DFT results

When monoclinic Be1 F4 O4 P2 (C2/c, #15) is calculated with the Bethe-Salpeter equation (on r2SCAN's bands), the total oscillator strength f_tot of the first bright exciton is 0.16 per nm³, the ΔE_ST is 368.9 meV, the oscillator strength f of the lowest-energy bright exciton, maximized over light polarization is 0.5 per nm³, the BSE binding energy of the lowest singlet exciton is 1.969 eV, the energy offset ΔE of the lowest optically bright exciton from the lowest singlet state is 10 meV and the energy spacing from the lowest singlet exciton (S_1) to the first nondark one is 10 meV. We ran the Bethe-Salpeter equation (on r2SCAN's bands) on tetragonal Cl6 Cs2 Hg1 Pd1 (I4/mmm, #139) and found that its total oscillator strength f_tot of the first bright exciton is 1.27 per nm³, its ΔE_ST is 478.1 meV, its oscillator strength f of the lowest-energy bright exciton, maximized over light polarization is 3.8 per nm³, its BSE binding energy of the lowest singlet exciton is 0.683 eV, its energy offset ΔE of the lowest optically bright exciton from the lowest singlet state is 412 meV and its energy spacing from the lowest singlet exciton (S_1) to the first nondark one is 412 meV. We ran the Bethe-Salpeter equation (on r2SCAN's bands) on monoclinic O8 Sr1 V2 Zr1 (C2/m, #12) and found that its total oscillator strength f_tot of the first bright exciton is 0.48 per nm³, its ΔE_ST is 366.0 meV, its BSE binding energy of the lowest singlet exciton is 1.411 eV and its energy offset ΔE of the lowest optically bright exciton from the lowest singlet state is 327 meV. We ran the Bethe-Salpeter equation (on r2SCAN's bands) on RbYO2 (R-3m) and found that its total oscillator strength f_tot of the first bright exciton is 1.09 per nm³, its ΔE_ST is 93.0 meV, its oscillator strength f of the lowest-energy bright exciton, maximized over light polarization is 1.6 per nm³, its BSE binding energy of the lowest singlet exciton is 0.614 eV and its energy offset ΔE of the lowest optically bright exciton from the lowest singlet state is 0.000 meV. We ran the Bethe-Salpeter equation (on r2SCAN's bands) on monoclinic Cs2 O5 Ti2 (C2/m, #12) and found that its total oscillator strength f_tot of the first bright exciton is 0.14 per nm³, its ΔE_ST is 40.4 meV, its oscillator strength f of the lowest-energy bright exciton, maximized over light polarization is 0.4 per nm³, its BSE binding energy of the lowest singlet exciton is 1.443 eV, its energy offset ΔE of the lowest optically bright exciton from the lowest singlet state is 0.000 meV and its energy spacing from the lowest singlet exciton (S_1) to the first nondark one is 0.000 meV. We ran the Bethe-Salpeter equation (on r2SCAN's bands) on orthorhombic Mg1 O5 Se2 (Pbcn, #60) and found that its total oscillator strength f_tot of the first bright exciton is 1.26 per nm³, its ΔE_ST is 369.1 meV, its oscillator strength f of the lowest-energy bright exciton, maximized over light polarization is 3.8 per nm³, its BSE binding energy of the lowest singlet exciton is 0.842 eV, its energy offset ΔE of the lowest optically bright exciton from the lowest singlet state is 102 meV and its energy spacing from the lowest singlet exciton (S_1) to the first nondark one is 102 meV. When SiB3N3H4 (Pmn21) is calculated with the Bethe-Salpeter equation (on r2SCAN's bands), the total oscillator strength f_tot of the first bright exciton is 5.70 per nm³, the ΔE_ST is 104.2 meV, the oscillator strength f of the lowest-energy bright exciton, maximized over light polarization is 17.1 per nm³, the BSE binding energy of the lowest singlet exciton is 0.965 eV, the energy offset ΔE of the lowest optically bright exciton from the lowest singlet state is 0.000 meV and the energy spacing from the lowest singlet exciton (S_1) to the first nondark one is 0.000 meV. When orthorhombic Al1 Cl4 Ga1 (Pnna, #52) is calculated with the Bethe-Salpeter equation (on r2SCAN's bands), the total oscillator strength f_tot of the first bright exciton is 4.39 per nm³, the ΔE_ST is 1057.0 meV, the oscillator strength f of the lowest-energy bright exciton, maximized over light polarization is 13.2 per nm³, the BSE binding energy of the lowest singlet exciton is 1.060 eV, the energy offset ΔE of the lowest optically bright exciton from the lowest singlet state is 18 meV and the energy spacing from the lowest singlet exciton (S_1) to the first nondark one is 18 meV.